trigonal Ag3PO4 (P-3m1) by DFT (r2SCAN) -> net spin moment 0.00 μB/atom
zinc-blende AlP (F-43m) by the RPA on formation and cohesion (on r2SCAN's orbitals) -> RPA formation energy -0.82 eV/atom, RPA atomization energy per atom 4.10 eV/atom [lab value: formation enthalpy -166.5 kJ/mol, or -0.8628 eV/atom (single crystal, 298 K), cohesive energy 4.26 eV per atom (bulk 3D crystal)]
tetragonal lithium beryllium phosphide LiBeP (P4/nmm) by hybrid DFT (HSE06) -> calculated E_g^dir 2.23 eV
monoclinic scandium molybdenum oxide ScMoO2 (C2/c) by r2SCAN+U+rVV10 -> calculated energy gap 0.37 eV
trigonal BaCoTeO6 (P312) by r2SCAN+U -> calculated density 5.38 g/cm^3, signed distance to the hull of all other phases (positive above) 3 meV atom⁻¹
monoclinic intermetallic Tb3CoNi (40-3) surface (C2/m) by DFT (r2SCAN) -> electron work function 2.73 eV
In2SnTe (I-42d) by QSGW -> calculated energy gap 0.32 eV
olivine LiMnAsO4 by r2SCAN+U -> shear modulus μ 41 GPa, Young's modulus (Y) 106 GPa
hexagonal intermetallic GdZnIn (11-24) surface (P63/mmc) by DFT (r2SCAN) -> electron work function 3.60 eV
tetragonal Ag2AlBO4 (I-4) by derived from r2SCAN and from AFQMC on cohesion (with the RPA's size correction) -> volumetric cohesive energy from auxiliary-field quantum Monte Carlo 0.4774 eV/Å³
tetragonal samarium rhodium germanide SmRhGe3 (I4mm) by DFT (r2SCAN) -> E_form -0.71 eV/atom
monoclinic Gd2MoO6 by DFT (r2SCAN) -> shear modulus μ 55 GPa, Young's modulus (Y) 142 GPa
CuNbO3F (P-1) by DFT (r2SCAN) -> calculated energy gap 1.23 eV
SmRhSn (P-62m) by DFT (r2SCAN) -> atomic volume 21.7 Å3/atom
pyrochlore La2Hf2O7 (Fd-3m) by hybrid DFT (HSE06) -> calculated energy gap 5.95 eV [lab value: La2Hf2O7 (Fd-3m): band gap 5.6 eV (film, photoconductivity)]
cubic intermetallic HfZn (Pm-3m) by ab initio molecular dynamics (r2SCAN, at a learned potential's melting point) -> volume of the solid at the calculated melting point from ab initio molecular dynamics 18.43 Å3/atom